{"compound": "Ta2VC2Si", "space_group": "I4mm, no. 107", "method": "rev-vdW-DF2", "remark": "doubtful: it includes the strain energy of another functional's geometry", "formation enthalpy [eV per atom]": -0.32}
{"compound": "MgCu2ZrTe4", "space_group": "I-42m", "method": "PET-OMat-S (machine-learned potential)", "formation enthalpy [eV per atom]": -0.44}
{"compound": "BaZnSi2N4", "space_group": "I-4, no. 82", "method": "PET-MAD-S 1.6 (machine-learned potential)", "formation enthalpy [eV per atom]": -0.87}
{"compound": "Mg2Hg2S3Se", "space_group": "R3m", "method": "SOGGA", "formation enthalpy [eV per atom]": -0.72}
{"compound": "Ta5NbS6", "space_group": "P-31m, no. 162", "method": "DFT-r2SCAN", "formation enthalpy [eV per atom]": -0.86}
{"compound": "TiNiSi", "space_group": "C2/m, no. 12", "method": "SevenNet-0 (machine-learned potential)", "formation enthalpy [eV per atom]": -0.78}
{"compound": "MgWSe4", "space_group": "P2/c, no. 13", "method": "DFT-HSE06", "formation enthalpy [eV per atom]": -0.45}
{"compound": "SrPtTeO6", "space_group": "P312", "method": "DFT-PBEsol", "formation enthalpy [eV per atom]": -1.50}
{"compound": "BaPtTe6", "space_group": "P-1, no. 2", "method": "DFT-PBEsol", "formation enthalpy [eV per atom]": -0.39}
{"compound": "Pd2Cd3", "space_group": "P-3m1, no. 164", "method": "MACE-MPA-0 (machine-learned potential)", "formation enthalpy [eV per atom]": -0.32}
{"compound": "SrLa2YRu", "space_group": "P4/mmm, no. 123", "method": "MACE-MPA-0 (machine-learned potential)", "formation enthalpy [eV per atom]": -0.15}
{"compound": "VMoN", "space_group": "P4/nmm, no. 129", "method": "SG4", "formation enthalpy [eV per atom]": -0.74}
{"compound": "NaLaHfSnO6", "space_group": "R3, no. 146", "method": "DFT (LDA)", "remark": "doubtful: it includes the strain energy of another functional's geometry", "formation enthalpy [eV per atom]": -3.01}
{"compound": "TaNbZn2", "space_group": "P4/mmm", "method": "DFT-PBEsol", "formation enthalpy [eV per atom]": -0.05}
{"compound": "ordered In0.4Al0.6P", "space_group": "I-4m2, no. 119", "method": "TM", "formation enthalpy [eV per atom]": -0.37}
{"compound": "BiSbS2F2", "space_group": "Pmn2_1, no. 31", "method": "rVV10", "formation enthalpy [eV per atom]": -1.35}
{"compound": "Ti2MoAl", "space_group": "Ama2, no. 40", "method": "PET-MAD-S 1.6 (machine-learned potential)", "formation enthalpy [eV per atom]": -0.27}
{"compound": "Nb4AsP3", "space_group": "Cm", "method": "PET-OMat-S (machine-learned potential)", "formation enthalpy [eV per atom]": -0.90}
{"compound": "SrNiAuAg", "space_group": "R3m, no. 160", "method": "MACE-MPA-0 (machine-learned potential)", "formation enthalpy [eV per atom]": -0.21}
{"compound": "BaPdLiIn", "space_group": "R3m", "method": "DFT-PBEsol", "formation enthalpy [eV per atom]": -0.43}
{"compound": "RbCsMgBr4", "space_group": "I4mm, no. 107", "method": "DFT-PBEsol", "formation enthalpy [eV per atom]": -1.80}
{"compound": "Sr2AuSb", "space_group": "Fm-3m, no. 225", "method": "GAM", "formation enthalpy [eV per atom]": -0.63}
{"compound": "AuSi", "space_group": "Immm, no. 71", "method": "r²SCAN+SOC", "formation enthalpy [eV per atom]": 0.08}
{"compound": "Cd6Se3STe2", "space_group": "C2, no. 5", "method": "r²SCAN+D4", "formation enthalpy [eV per atom]": -0.68}
{"compound": "CuHg2As2O8", "space_group": "P-1", "method": "DFT-r2SCAN", "formation enthalpy [eV per atom]": -1.00}
{"compound": "Ti3N2", "space_group": "R-3c, no. 167", "method": "DFT-r2SCAN", "formation enthalpy [eV per atom]": -1.63}
{"compound": "Nb6VAl", "space_group": "Pm-3, no. 200", "method": "r²SCAN+D3(BJ)+SOC", "formation enthalpy [eV per atom]": -0.12}
{"compound": "HfTi2Al4", "space_group": "I4/mmm, no. 139", "method": "TM", "formation enthalpy [eV per atom]": -0.40}
{"compound": "W2Pt3", "space_group": "I4/mmm", "method": "DFT-r2SCAN", "formation enthalpy [eV per atom]": -0.24}
{"compound": "ZrIrPtNi", "space_group": "Pmmm, no. 47", "method": "DFT (LDA)", "formation enthalpy [eV per atom]": -0.78}
{"compound": "ordered In1.5Ga0.5SSe2", "space_group": "P1, no. 1", "method": "r²SCAN+SOC", "remark": "doubtful: it includes the strain energy of another functional's geometry", "formation enthalpy [eV per atom]": -0.70}
{"compound": "ScIr2Ga", "space_group": "Fm-3m, no. 225", "method": "MS-B86bl", "formation enthalpy [eV per atom]": -0.77}